First-principles data

When Rh3Sn2S2 (R-3m) is measured, the density is 8.243 g/cm³ (trigonal, X-ray density). shandite Rh3Sn2S2 was studied in DFT (LDA), where its theoretical density equals 8.55 g/cm^3, its energy above the convex hull of competing phases equals 11 meV/atom and its N(EF) equals 0.66 per eV per atom.

Within DFT-r2SCAN, CaZr3O (#63) is found to have a theoretical density of 5.26 g/cm^3, an energy above the convex hull of competing phases of 331 meV/atom, a cohesive energy of 5.36 eV per atom and a N(EF) of 0.57 per eV per atom.

Within DFT-r2SCAN, TlAlSiO4 (#62) is found to have a theoretical density of 5.10 g/cm^3, an energy above the convex hull of competing phases of -35 meV/atom and a cohesive energy of 5.81 eV per atom.

Within r²SCAN+rVV10, BiInTe (#55) is found to have a theoretical density of 7.17 g/cm^3, an energy above the convex hull of competing phases of -15 meV/atom and a cohesive energy of 2.87 eV per atom.

Within r²SCAN+rVV10, Ag2CdSiTe2Se2 (#5) is found to have a theoretical density of 5.73 g/cm^3 and a cohesive energy of 3.15 eV per atom.

Within DFT-r2SCAN, ordered Mg0.8Zn0.2Se (#160) is found to have a theoretical density of 3.63 g/cm^3, an energy above the convex hull of competing phases of 13 meV/atom and a cohesive energy of 3.43 eV per atom.

Measurements on BiVO4 (pucherite, Pbcn) find a density of 6.57 g/cm³. Within DFT-r2SCAN, tetragonal scheelite BiVO4 (I41/a) is found to have a theoretical density of 7.06 g/cm^3, an energy above the convex hull of competing phases of -61 meV/atom and a cohesive energy of 5.17 eV per atom.

Ag2InGaTe2Se2 (#5) was studied in r²SCAN+rVV10, where its theoretical density equals 5.86 g/cm^3, its energy above the convex hull of competing phases equals 24 meV/atom and its cohesive energy equals 3.20 eV per atom.

Measurements on AgCd2GaS4 (Pmn21) find a density of 4.7557 g/cm³ (orthorhombic, X-ray density). Within r²SCAN+rVV10, wurtz-stannite AgCd2GaS4 is found to have a theoretical density of 4.76 g/cm^3, an energy above the convex hull of competing phases of 0 meV/atom and a cohesive energy of 3.35 eV per atom.

In the lab, CaSO4 (Cmcm) shows a density of 2.96 g/cm³ (anhydrous) and a cohesive energy of 2887.8 kJ/mol, or 4.9883 eV per atom (298.15 K, enthalpy of atomisation at 298 K). monazite-type CaSO4 (P21/c) was studied in DFT-r2SCAN, where its theoretical density equals 3.17 g/cm^3, its energy above the convex hull of competing phases equals 14 meV/atom and its cohesive energy equals 5.11 eV per atom.

Experimentally, MgTe (phase not stated) has a cohesive energy of 2.86 eV per atom (heats of formation). Experimentally, MgTe (wurtzite, P63mc) has a density of 3.85 g/cm³. Within DFT-r2SCAN, zinc blende MgTe is found to have a theoretical density of 3.73 g/cm^3, an energy above the convex hull of competing phases of -524 meV/atom and a cohesive energy of 3.05 eV per atom.

Within DFT-r2SCAN, YPt2Al2 (P4/nmm) is found to have a theoretical density of 9.72 g/cm^3, an energy above the convex hull of competing phases of 8 meV/atom and a N(EF) of 0.61 per eV per atom.

Within DFT-r2SCAN, Mg2RuH6 (#225) is found to have a theoretical density of 3.59 g/cm^3, an energy above the convex hull of competing phases of -94 meV/atom and a cohesive energy of 3.04 eV per atom.

ordered Sn0.875Ge0.125O2 (#71) was studied in DFT-HSE06, where its theoretical density equals 6.88 g/cm^3 and its energy above the convex hull of competing phases equals 20 meV/atom.

Within r²SCAN+rVV10, PbSiTe2 (Pm) is found to have a theoretical density of 6.46 g/cm^3, an energy above the convex hull of competing phases of 229 meV/atom and a cohesive energy of 3.29 eV per atom.

In experiments on PbTiO3 (P4mm), the density is 7.9 g/cm³ (single crystal). pre-perovskite PbTiO3 (#87) was studied in DFT-r2SCAN, where its theoretical density equals 6.84 g/cm^3, its energy above the convex hull of competing phases equals 5 meV/atom and its cohesive energy equals 5.74 eV per atom.

Within r²SCAN+U, NiAlMo2O8 (#1) is found to have a theoretical density of 5.47 g/cm^3 and an energy above the convex hull of competing phases of 49 meV/atom.

Pd6Au5Ge (#71) was studied in DFT-r2SCAN, where its theoretical density equals 14.63 g/cm^3, its energy above the convex hull of competing phases equals -1 meV/atom, its cohesive energy equals 4.02 eV per atom and its N(EF) equals 0.25 per eV per atom.

In experiments on Ag2GeS3 (orthorhombic, Cmc21), the density is 4.828 g/cm³ (calculated from lattice parameters, X-ray). Within DFT-r2SCAN, Ag2GeS3 (#9) is found to have a theoretical density of 4.89 g/cm^3, an energy above the convex hull of competing phases of -6 meV/atom and a cohesive energy of 3.38 eV per atom.

BiCu3Se4 (#121) was studied in r²SCAN+rVV10, where its theoretical density equals 6.45 g/cm^3, its energy above the convex hull of competing phases equals 50 meV/atom, its cohesive energy equals 3.43 eV per atom and its N(EF) equals 0.55 per eV per atom.

Within DFT-r2SCAN, La3Cu2 (#139) is found to have a theoretical density of 6.70 g/cm^3, an energy above the convex hull of competing phases of 45 meV/atom, a cohesive energy of 4.01 eV per atom and a N(EF) of 0.88 per eV per atom.

Pr3CdN (#221) was studied in DFT-r2SCAN, where its theoretical density equals 6.95 g/cm^3, its energy above the convex hull of competing phases equals -28 meV/atom and its N(EF) equals 0.67 per eV per atom.

Experiment gives MnTi2O4 (Fd-3m) a density of 4.37 g/cm³ (spinel, pycnometry). Within DFT-r2SCAN, MnTi2O4 spinel is found to have a theoretical density of 4.56 g/cm^3, an energy above the convex hull of competing phases of 38 meV/atom and a cohesive energy of 6.23 eV per atom.

Within DFT-r2SCAN, Li2PdH2 (I4/mmm) is found to have a theoretical density of 4.14 g/cm^3, an energy above the convex hull of competing phases of -27 meV/atom, a cohesive energy of 2.85 eV per atom and a N(EF) of 0.07 per eV per atom.

Within r²SCAN+rVV10, Sr3(BO3)P (P63/mmc) is found to have a theoretical density of 3.88 g/cm^3, an energy above the convex hull of competing phases of -41 meV/atom and a cohesive energy of 5.64 eV per atom.

Within DFT-r2SCAN, Ta6C3N (R3) is found to have a theoretical density of 14.91 g/cm^3, an energy above the convex hull of competing phases of 74 meV/atom, a cohesive energy of 8.30 eV per atom and a N(EF) of 0.45 per eV per atom.

Within DFT-r2SCAN, Sc2OSe2 (#14) is found to have a theoretical density of 4.59 g/cm^3, an energy above the convex hull of competing phases of 78 meV/atom and a cohesive energy of 5.71 eV per atom.

In the lab, BePo (F-43m) shows a density of 7.3 g/cm³ (sphalerite). Within DFT-r2SCAN, zinc blende BePo (#216) is found to have a theoretical density of 7.16 g/cm^3, an energy above the convex hull of competing phases of -115 meV/atom and a cohesive energy of 3.11 eV per atom.

Fe2CoAl (#71) was studied in DFT-r2SCAN, where its theoretical density equals 6.94 g/cm^3, its energy above the convex hull of competing phases equals 51 meV/atom, its cohesive energy equals 4.65 eV per atom and its N(EF) equals 0.57 per eV per atom.

Within DFT (LDA), MoCr3 (#63) is found to have a theoretical density of 8.74 g/cm^3, an energy above the convex hull of competing phases of 75 meV/atom and a N(EF) of 0.72 per eV per atom.

Experiment gives SrSe (Fm-3m) a density of 4.54 g/cm³ and a cohesive energy of 191 kcal/mol (298 K). NaCl-type SrSe was studied in r²SCAN+rVV10, where its theoretical density equals 4.55 g/cm^3, its energy above the convex hull of competing phases equals -511 meV/atom and its cohesive energy equals 4.71 eV per atom.

Within DFT-r2SCAN, Sc4In2O9 (#165) is found to have a theoretical density of 5.08 g/cm^3, an energy above the convex hull of competing phases of 45 meV/atom and a cohesive energy of 6.24 eV per atom.